Relaxed structures from a DFT study of Y on Al's site at the threading mixed (a+c) dislocation in AlN (P63mc)

They can include metastable forms and reference structures, such as a clean host or a free molecule. Learned potentials proposed many of the starting structures, and made any amorphous part.

The defect in the dipole's cell (Al335N336Y), relaxed in r2SCAN:
672
Lattice="18.421 -18.8895 1.8583 18.7425 18.8895 -2.6399 0 0 9.9566" pbc="T T T"
N 16.717 11.746 -1.464
N 22.897 11.658 -1.545
Al 27.484 7.237 -1.41
N 19.837 11.7 -1.421
Al 25.937 9.856 -1.27
N 21.568 14.378 -1.273
N 15.331 14.505 -1.301
N 18.488 14.422 -1.224
Al 24.432 7.211 -1.081
Al 13.501 9.941 -1.147
Al 26.065 4.581 -1.046
Al 15.111 7.204 -0.997
Al 22.875 9.874 -0.999
Al 24.464 12.522 -1.018
N 20.398 17.102 -0.965
Al 18.258 7.216 -0.883
Al 21.365 7.204 -0.911
Al 16.657 9.922 -0.936
Al 19.788 9.897 -0.888
Al 15.151 12.655 -0.912
N 17.317 17.16 -0.948
Al 27.892 2.03 -0.767
Al 16.832 4.517 -0.797
Al 19.954 4.521 -0.77
Al 23.032 4.523 -0.844
Al 18.307 12.601 -0.782
Al 21.411 12.571 -0.817
Al 31.409 1.251 -0.659
Al 24.841 1.853 -0.676
Al 34.511 1.01 -0.626
Al 18.676 1.821 -0.58
Al 21.762 1.822 -0.605
Al 16.971 15.34 -0.577
Al 20.084 15.288 -0.564
Al 29.586 -0.494 -0.528
Al 23.58 -0.876 -0.389
Al 26.663 -0.807 -0.398
N 31.868 4.679 -0.303
Al 18.912 18.014 -0.261
Al 9.442 0.453 -0.071
Al 33.412 3.713 -0.09
N 7.095 4.413 -0.013
N 30.476 -4.229 0.139
Al 6.556 0.779 0.058
Al 3.502 0.87 0.068
Al 13.177 -3.682 0.234
Al 28.643 -3.457 0.207
N 28.975 4.646 0.327
N 8.832 7.093 0.303
Al 5.431 3.538 0.391
N 10.376 4.269 0.482
N 27.435 7.252 0.47
N 10.401 9.901 0.452
Al 30.386 -6.116 0.575
N 8.72 -4.668 0.634
Al 8.621 3.433 0.604
N 25.896 9.883 0.614
Al 11.766 -6.374 0.709
Al 30.546 3.884 0.73
Al 7.192 6.205 0.701
N 11.965 7.114 0.656
N 7.173 -7.276 0.791
N 26.049 4.561 0.834
N 24.411 7.213 0.805
N 13.524 9.937 0.77
N 32.646 -1.586 0.949
Al 29.013 6.404 0.886
N 15.127 7.192 0.916
N 22.85 9.89 0.892
N 24.414 12.562 0.869
Al 10.255 -9.021 0.976
Al 10.274 -3.876 1
N 13.677 4.412 0.965
N 23.039 4.511 1.048
Al 10.362 6.123 1.044
N 18.268 7.211 1.021
N 21.363 7.203 0.985
Al 27.47 9.008 1.04
N 16.666 9.928 0.972
N 19.78 9.907 1.011
N 15.164 12.673 0.996
Al 32.184 -3.431 1.103
N 27.936 1.955 1.116
N 16.852 4.496 1.11
N 19.97 4.508 1.13
N 18.292 12.622 1.121
N 21.377 12.599 1.079
Al 8.745 -6.416 1.203
N 5.826 -4.576 1.169
N 31.426 1.376 1.236
N 24.862 1.828 1.221
Al 11.936 8.971 1.198
N 29.549 -0.54 1.348
N 34.505 1.041 1.275
N 12.5 1.612 1.329
N 15.603 1.764 1.314
N 18.697 1.803 1.322
N 21.783 1.805 1.295
Al 25.979 6.348 1.307
N 20.032 15.325 1.333
N 16.928 15.365 1.322
Al 27.617 3.746 1.39
Al 13.556 6.259 1.42
Al 24.408 8.986 1.371
Al 13.526 11.773 1.366
N 7.797 -1.97 1.5
N 20.513 -0.905 1.527
N 23.592 -0.896 1.509
N 26.652 -0.832 1.494
Al 12.159 3.441 1.541
Al 22.925 6.308 1.544
Al 15.078 9.021 1.465
Al 22.913 11.653 1.544
N 4.732 -1.835 1.609
N 11.319 -1.332 1.633
N 14.348 -0.994 1.634
N 17.432 -0.917 1.567
Al 34.271 -0.796 1.624
Al 24.609 3.637 1.638
Al 16.713 6.316 1.599
Al 19.837 6.313 1.636
Al 18.222 9.015 1.587
Al 21.332 8.991 1.556
Al 16.698 11.728 1.612
N 18.863 18.054 1.636
N 22.324 -14.387 1.713
N 19.21 -14.334 1.73
Al 7.387 -3.75 1.731
N 22.323 -3.615 1.724
Al 15.319 3.584 1.718
Al 19.834 11.687 1.659
Al 15.271 14.467 1.699
N 19.232 -3.612 1.75
N 25.442 -3.591 1.775
Al 31.311 -0.518 1.764
N 9.414 0.485 1.792
Al 18.447 3.615 1.775
Al 21.544 3.614 1.751
N 33.386 3.786 1.78
Al 18.46 14.395 1.831
Al 21.553 14.357 1.808
N 16.152 -14.266 1.888
N 20.93 -11.686 1.873
N 24.076 -11.738 1.931
N 22.542 -9.021 1.932
N 20.93 -6.317 1.872
N 24.053 -6.323 1.907
N 16.168 -3.633 1.862
N 6.562 0.818 1.947
Al 23.365 0.921 1.932
Al 26.464 1.003 1.868
Al 29.575 1.38 1.913
Al 18.851 -17.971 1.955
N 17.833 -11.644 1.973
N 19.425 -8.992 1.957
N 17.837 -6.308 1.959
Al 4.402 -3.644 1.986
Al 14.125 0.835 2.01
N 3.516 0.898 1.966
Al 17.193 0.9 1.99
Al 20.275 0.909 1.971
Al 33.039 2.003 2.035
N 16.339 -8.98 2.13
N 25.686 -9.033 2.052
N 27.202 -6.274 2.077
N 13.15 -3.759 2.1
N 28.598 -3.466 2.063
Al 17.289 17.125 2.12
Al 20.371 17.075 2.108
Al 20.734 -15.293 2.217
N 14.765 -11.608 2.247
N 14.775 -6.342 2.184
Al 19.009 -1.801 2.205
Al 22.088 -1.797 2.176
Al 25.176 -1.761 2.181
Al 28.264 -1.607 2.206
Al 11.174 0.523 2.178
Al 17.667 -15.248 2.301
Al 15.942 -1.823 2.282
Al 9.487 -1.485 2.334
Al 6.348 -1.017 2.282
Al 3.249 -0.923 2.342
N 5.452 3.571 2.297
Al 22.471 -12.617 2.426
N 13.265 -8.974 2.448
Al 20.799 -4.506 2.371
Al 23.905 -4.498 2.385
Al 12.898 -1.969 2.395
Al 19.372 -12.578 2.453
Al 20.978 -9.902 2.511
Al 19.398 -7.199 2.522
Al 22.496 -7.213 2.49
N 30.402 -6.17 2.492
Al 17.732 -4.506 2.451
Al 27.047 -4.431 2.53
N 8.635 3.437 2.494
N 30.414 3.71 2.498
Al 16.316 -12.533 2.643
Al 17.897 -9.878 2.619
Al 24.098 -9.932 2.554
Al 25.633 -7.202 2.592
N 11.715 -6.344 2.587
N 7.217 6.22 2.61
N 11.723 -11.598 2.667
Al 27.239 -9.954 2.746
Al 16.341 -7.203 2.691
Al 14.715 -4.552 2.652
Al 8.194 1.594 2.652
Al 5.113 1.743 2.66
Al 2.033 1.804 2.665
N 10.147 -3.661 2.771
Al 31.959 4.608 2.81
N 28.956 6.364 2.766
Al 14.838 -9.855 2.879
N 10.204 -8.996 2.857
Al 28.782 -7.14 2.853
N 27.424 8.982 2.923
Al 13.294 -12.481 3.039
Al 13.295 -7.21 3.01
N 32.15 -3.447 3.024
Al 7.097 4.373 3.05
N 10.416 6.122 2.967
N 8.69 -6.362 3.082
Al 11.704 -4.555 3.103
Al 30.404 -4.335 3.107
N 11.97 8.958 3.116
N 25.927 6.316 3.193
Al 11.787 -9.854 3.265
N 27.521 3.676 3.255
N 13.584 6.243 3.33
N 24.371 8.969 3.26
N 13.558 11.79 3.274
N 12.141 3.45 3.434
Al 29.088 4.62 3.444
N 22.886 6.285 3.438
Al 8.799 7.078 3.364
N 15.098 9.02 3.375
N 22.899 11.657 3.433
Al 10.263 -7.249 3.45
N 34.228 -0.766 3.511
N 24.545 3.6 3.529
N 16.711 6.302 3.504
N 19.814 6.297 3.536
N 18.221 9.015 3.491
N 21.315 8.984 3.452
Al 10.357 9.884 3.519
N 16.713 11.751 3.522
N 7.287 -3.665 3.596
N 31.282 -0.534 3.638
N 15.298 3.563 3.624
N 21.497 3.584 3.65
Al 10.418 4.295 3.567
Al 27.485 7.237 3.568
N 19.84 11.697 3.557
N 15.407 14.522 3.633
N 18.414 3.59 3.679
Al 11.947 7.124 3.716
Al 25.937 9.856 3.708
N 18.522 14.416 3.737
N 21.58 14.376 3.702
Al 8.839 -4.626 3.752
N 23.313 0.886 3.834
N 26.411 0.968 3.769
N 29.528 1.325 3.803
Al 13.5 9.943 3.834
N 18.859 -17.944 3.856
Al 7.221 -7.258 3.889
N 4.333 -3.597 3.877
N 14.098 0.8 3.905
N 17.156 0.866 3.889
N 20.23 0.876 3.872
N 33.022 2.049 3.914
Al 26.062 4.584 3.931
Al 24.431 7.211 3.897
Al 32.621 -1.663 3.97
Al 13.653 4.454 4.026
Al 15.111 7.205 3.981
Al 16.655 9.924 4.042
Al 22.875 9.874 3.979
Al 24.465 12.522 3.96
N 20.405 17.102 4.011
N 17.327 17.17 4.032
N 20.747 -15.268 4.119
N 18.964 -1.835 4.104
N 22.043 -1.831 4.076
N 25.132 -1.795 4.082
N 28.209 -1.646 4.086
N 11.154 0.553 4.053
Al 23.029 4.525 4.134
Al 18.257 7.217 4.095
Al 21.365 7.204 4.068
Al 19.789 9.895 4.09
Al 15.145 12.667 4.062
N 17.668 -15.222 4.194
N 15.899 -1.863 4.178
N 9.429 -1.38 4.235
N 6.289 -0.963 4.184
N 3.193 -0.877 4.241
Al 27.882 2.033 4.204
Al 16.832 4.517 4.181
Al 19.953 4.522 4.208
Al 18.314 12.599 4.193
Al 21.414 12.571 4.16
N 19.369 -12.56 4.349
N 22.481 -12.596 4.328
Al 5.84 -4.598 4.266
N 17.686 -4.536 4.344
N 20.76 -4.531 4.27
N 23.866 -4.524 4.289
N 12.877 -2.024 4.274
Al 34.488 0.988 4.334
Al 31.397 1.245 4.306
Al 24.83 1.861 4.299
N 20.969 -9.897 4.41
N 19.369 -7.21 4.418
N 22.48 -7.223 4.393
N 26.989 -4.472 4.415
Al 12.501 1.679 4.4
Al 15.586 1.795 4.388
Al 18.673 1.822 4.398
Al 21.757 1.823 4.373
Al 17.068 15.343 4.414
Al 20.108 15.287 4.413
N 16.298 -12.511 4.529
N 17.873 -9.872 4.51
N 24.104 -9.931 4.461
N 25.629 -7.221 4.504
N 14.652 -4.589 4.536
Al 29.558 -0.489 4.468
N 8.142 1.658 4.542
Al 17.375 -17.033 4.58
N 16.296 -7.217 4.58
Al 7.744 -2.044 4.599
Al 17.414 -0.892 4.645
Al 20.488 -0.886 4.606
Al 23.561 -0.873 4.588
Al 26.613 -0.777 4.578
N 1.987 1.845 4.564
N 5.071 1.79 4.558
N 27.257 -9.974 4.662
Al 4.701 -1.867 4.686
Al 11.289 -1.212 4.728
Al 14.334 -0.951 4.711
N 31.871 4.676 4.675
Al 18.931 18.022 4.718
Al 19.245 -14.37 4.812
Al 22.344 -14.417 4.788
N 14.798 -9.862 4.765
N 28.779 -7.189 4.763
Al 19.214 -3.595 4.83
Al 22.291 -3.598 4.8
N 13.249 -12.501 4.916
N 13.237 -7.237 4.894
Al 20.919 -6.305 4.949
Al 16.166 -3.607 4.948
Al 25.384 -3.564 4.854
Al 9.441 0.453 4.908
Al 33.412 3.705 4.887
Al 16.21 -14.308 4.98
Al 24.07 -11.751 5
Al 20.943 -11.699 4.951
Al 19.435 -8.99 5.039
Al 22.535 -9.019 5.006
Al 17.841 -6.296 5.043
Al 24.027 -6.307 4.978
N 11.62 -4.635 4.971
N 30.145 -4.387 4.954
Al 28.483 -3.443 4.98
Al 6.554 0.779 5.035
Al 3.498 0.869 5.045
N 7.094 4.411 4.965
Al 17.868 -11.659 5.06
N 11.74 -9.878 5.146
Al 25.663 -9.034 5.119
Al 27.159 -6.253 5.145
Al 16.366 -8.978 5.219
Al 13.177 -3.682 5.213
Al 14.821 -11.63 5.341
N 10.205 -7.281 5.33
Al 14.796 -6.322 5.278
N 28.981 4.645 5.306
N 8.829 7.088 5.282
Al 5.43 3.537 5.369
N 27.437 7.252 5.448
N 10.385 9.88 5.436
Al 13.309 -8.986 5.543
Al 30.307 -6.206 5.481
N 10.376 4.267 5.46
N 8.722 -4.668 5.612
Al 8.62 3.433 5.582
N 11.965 7.11 5.633
N 25.897 9.882 5.593
Al 11.766 -6.374 5.687
Al 30.551 3.875 5.705
Al 7.19 6.202 5.681
Al 11.785 -11.625 5.765
N 7.174 -7.277 5.769
N 26.049 4.564 5.811
N 24.411 7.213 5.783
N 13.533 9.925 5.751
N 24.415 12.561 5.847
N 32.696 -1.472 5.885
N 13.677 4.41 5.943
Al 29.016 6.403 5.864
N 15.129 7.188 5.894
N 16.666 9.928 5.95
N 22.851 9.89 5.871
Al 10.255 -9.022 5.954
Al 10.275 -3.875 5.978
N 23.037 4.514 6.026
Al 10.361 6.121 6.022
N 18.268 7.211 5.999
N 21.362 7.203 5.963
Al 27.471 9.008 6.018
N 19.781 9.906 5.989
N 15.158 12.695 5.974
N 5.831 -4.577 6.146
N 27.933 1.961 6.09
N 16.852 4.496 6.089
N 19.969 4.509 6.108
N 18.297 12.624 6.097
N 21.379 12.598 6.057
Al 8.746 -6.416 6.181
N 34.516 1.075 6.243
N 31.425 1.405 6.205
N 24.852 1.841 6.198
Al 11.936 8.966 6.174
Al 32.669 -3.224 6.287
N 29.555 -0.521 6.343
N 12.5 1.612 6.308
N 15.602 1.764 6.292
N 18.695 1.803 6.301
N 21.778 1.807 6.273
Al 25.98 6.35 6.285
Al 24.408 8.986 6.35
Al 13.512 11.764 6.343
N 20.053 15.325 6.313
N 16.999 15.368 6.313
Al 27.619 3.752 6.364
Al 13.556 6.257 6.398
Al 15.081 9.016 6.444
N 17.33 -16.993 6.475
N 7.798 -1.969 6.478
N 17.429 -0.917 6.545
N 20.506 -0.904 6.506
N 23.574 -0.89 6.487
N 26.6 -0.78 6.466
Al 12.158 3.44 6.52
Al 22.924 6.31 6.522
Al 21.333 8.991 6.535
Al 22.915 11.652 6.522
N 4.735 -1.835 6.586
N 11.318 -1.333 6.61
N 14.347 -0.995 6.613
Al 34.321 -0.736 6.616
Al 24.606 3.644 6.618
Al 16.714 6.314 6.578
Al 19.836 6.314 6.614
Al 18.222 9.015 6.566
Al 16.697 11.729 6.583
Al 19.836 11.685 6.636
N 18.887 18.062 6.614
N 22.322 -14.388 6.692
N 19.206 -14.338 6.708
Al 7.391 -3.751 6.708
N 19.225 -3.613 6.729
N 22.303 -3.615 6.704
Al 31.323 -0.472 6.742
Al 15.319 3.584 6.696
Al 21.543 3.615 6.729
N 16.165 -3.633 6.841
N 25.378 -3.58 6.759
N 28.348 -3.343 6.808
N 9.414 0.486 6.771
Al 18.447 3.615 6.754
N 33.385 3.795 6.759
Al 18.498 14.389 6.832
Al 21.566 14.355 6.79
Al 15.373 14.466 6.763
Al 18.841 -17.975 6.93
N 16.15 -14.271 6.865
N 20.928 -11.687 6.851
N 24.075 -11.738 6.909
N 19.424 -8.993 6.936
N 22.54 -9.022 6.91
N 17.835 -6.309 6.938
N 20.926 -6.318 6.851
N 24.045 -6.322 6.885
N 6.563 0.819 6.925
N 3.518 0.899 6.943
Al 23.36 0.926 6.911
Al 26.452 1.032 6.854
Al 29.578 1.41 6.898
N 17.832 -11.646 6.951
N 25.685 -9.031 7.031
Al 4.409 -3.644 6.963
Al 14.125 0.835 6.988
Al 17.191 0.899 6.968
Al 20.273 0.909 6.95
Al 33.043 2.017 7.018
N 16.338 -8.981 7.108
N 27.194 -6.25 7.062
N 13.149 -3.759 7.079
Al 28.198 -1.561 7.122
Al 17.324 17.134 7.11
Al 20.386 17.076 7.091
Al 20.731 -15.295 7.195
N 14.765 -11.609 7.225
N 14.774 -6.342 7.162
Al 19.005 -1.801 7.184
Al 22.079 -1.797 7.156
Al 25.157 -1.749 7.158
Al 11.174 0.523 7.156
Al 17.662 -15.255 7.275
Al 15.94 -1.824 7.26
Al 9.488 -1.486 7.313
Al 6.35 -1.017 7.26
Al 3.256 -0.921 7.32
N 5.453 3.574 7.276
Al 19.371 -12.58 7.431
Al 22.47 -12.617 7.404
N 13.265 -8.974 7.426
N 30.388 -6.299 7.396
Al 17.728 -4.507 7.43
Al 20.789 -4.508 7.351
Al 23.879 -4.499 7.37
Al 12.897 -1.969 7.374
Al 20.977 -9.904 7.489
Al 24.097 -9.932 7.532
Al 19.396 -7.201 7.501
Al 22.493 -7.215 7.468
Al 26.998 -4.385 7.478
N 8.635 3.439 7.473
N 30.41 3.707 7.477
Al 16.316 -12.536 7.621
N 11.725 -11.598 7.645
Al 17.896 -9.88 7.597
Al 25.632 -7.196 7.567
N 11.715 -6.344 7.565
Al 14.714 -4.552 7.631
Al 8.194 1.595 7.63
Al 5.115 1.744 7.638
Al 2.037 1.807 7.643
N 7.22 6.225 7.59
Al 27.23 -9.963 7.731
Al 16.34 -7.204 7.67
N 10.147 -3.661 7.749
N 28.956 6.363 7.744
N 10.205 -8.997 7.835
Al 28.779 -7.166 7.831
Y 30.276 -4.109 7.793
Al 31.955 4.611 7.788
Al 14.837 -9.856 7.858
N 10.417 6.125 7.945
N 27.423 8.982 7.902
Al 13.294 -12.484 8.016
Al 13.295 -7.21 7.988
Al 7.099 4.376 8.029
N 8.69 -6.362 8.06
Al 11.704 -4.556 8.082
N 32.441 -3.279 8.071
N 11.974 8.96 8.091
Al 11.787 -9.855 8.243
N 27.522 3.671 8.231
N 25.927 6.314 8.172
N 24.371 8.969 8.238
N 13.584 6.244 8.309
Al 8.804 7.087 8.344
N 13.558 11.789 8.268
Al 10.263 -7.25 8.429
N 12.141 3.45 8.412
Al 29.086 4.621 8.422
N 22.887 6.284 8.417
N 15.1 9.019 8.355
N 21.314 8.985 8.43
N 34.286 -0.717 8.504
N 24.549 3.596 8.51
Al 10.419 4.297 8.545
N 16.711 6.301 8.483
N 19.814 6.297 8.514
N 18.222 9.014 8.469
Al 10.379 9.912 8.497
N 7.289 -3.664 8.574
N 31.325 -0.525 8.612
N 15.299 3.563 8.603
N 21.499 3.583 8.628
Al 8.841 -4.627 8.73
N 18.415 3.59 8.658
Al 11.947 7.127 8.694
N 18.862 -17.938 8.832
N 23.322 0.883 8.813
N 26.429 0.957 8.759
N 29.541 1.326 8.786
Al 7.222 -7.259 8.867
N 4.34 -3.597 8.855
N 14.099 0.8 8.884
N 17.158 0.866 8.868
N 20.235 0.875 8.851
N 33.032 2.057 8.9
N 28.276 -1.698 9.047
Al 32.709 -1.595 9.012
N 11.155 0.553 9.031
Al 13.654 4.455 9.004
N 20.749 -15.266 9.097
N 18.97 -1.834 9.083
N 22.057 -1.83 9.057
N 25.161 -1.795 9.063
N 17.67 -15.213 9.17
Al 5.844 -4.599 9.245
N 15.901 -1.863 9.156
N 9.431 -1.381 9.214
N 6.293 -0.962 9.162
N 3.202 -0.875 9.219
N 19.37 -12.557 9.327
N 22.483 -12.593 9.306
N 17.69 -4.535 9.323
N 20.773 -4.529 9.251
N 23.906 -4.519 9.277
N 12.879 -2.024 9.252
N 20.972 -9.894 9.389
N 24.109 -9.924 9.44
N 19.373 -7.208 9.397
N 22.489 -7.219 9.372
N 27.136 -4.433 9.424
Al 12.502 1.679 9.378
Al 15.587 1.795 9.367
N 16.299 -12.508 9.507
N 17.875 -9.871 9.489
N 25.65 -7.205 9.481
N 14.653 -4.588 9.515
N 8.144 1.659 9.521
N 1.994 1.848 9.542
N 5.075 1.791 9.537
Al 17.385 -17.019 9.56
N 27.267 -9.958 9.647
N 16.297 -7.217 9.558
Al 7.746 -2.044 9.578
Al 17.417 -0.893 9.623
Al 20.496 -0.888 9.584
N 14.798 -9.861 9.743
Al 4.707 -1.867 9.666
Al 11.291 -1.212 9.707
Al 14.336 -0.951 9.689
Al 19.247 -14.366 9.791
Al 22.345 -14.415 9.766
N 28.837 -7.13 9.758
Al 19.221 -3.595 9.809
Al 22.311 -3.597 9.78
Al 25.443 -3.559 9.832
N 13.247 -12.5 9.894
Al 20.945 -11.697 9.93
N 13.237 -7.237 9.872
Al 20.924 -6.304 9.928
N 11.619 -4.635 9.949
Al 16.168 -3.607 9.926
Al 16.212 -14.303 9.959
Al 17.868 -11.656 10.038
Al 24.072 -11.747 9.978
Al 19.437 -8.989 10.018
Al 22.538 -9.016 9.985
Al 17.843 -6.295 10.021
Al 24.04 -6.306 9.959
N 11.739 -9.878 10.125
Al 25.669 -9.026 10.099
Al 27.19 -6.249 10.126
Al 16.367 -8.978 10.197
Al 14.821 -11.629 10.319
N 10.205 -7.28 10.308
Al 14.797 -6.321 10.257
Al 13.309 -8.985 10.521
Al 11.784 -11.624 10.744
N 17.345 -16.98 11.457
